{"formula": "MoI2* on Mo(110)", "xc": "rev-vdW-DF2", "remark": "a bond is so stretched that an adsorbate may be little more than its pieces; some starts fell apart, so it may be short-lived", "minimum Mo-Mo bond length between adsorbate and surface [Å]": 2.37, "minimum bond length from adsorbed-species iodine to surface molybdenum [Å]": 2.83}
{"formula": "Mo(NH)Cl2 adsorbed on Mo/N-terminated β-Mo2N(001)", "xc": "rev-vdW-DF2", "minimum Mo-Mo bond length between adsorbate and surface [Å]": 2.66, "minimum bond length from adsorbed-species chlorine to surface molybdenum [Å]": 2.48, "minimum bond length from adsorbed-species nitrogen to surface molybdenum [Å]": 2.03, "maximum Mo-Cl bond length within the adsorbate [Å]": 2.69, "Mo–N bond length in the adsorbate [Å]": 1.86, "N–H bond length in the adsorbate [Å]": 1.02}